Ba2 F1 N1 O3 P1 Rb1 [P2_1/c, #14] was studied in DFT-r2SCAN, where its formation energy from the elements equals -2.61 eV per atom.
As1 Cd1 K1 [P4/nmm, #129] was studied in DFT-HSE06, where its computed direct band gap equals 0.83 eV and its computed E_g (with SOC) equals 0.73 eV.